First-principles data

formula; functional; remark; electron barrier height [eV]; hole barrier height [eV]
Cu(100)/SrPo(100) contact; r²SCAN+rVV10 with HSE06 band edges; this method failed a lab check: a barrier's change between two metals on one substrate; 0.562; 0.930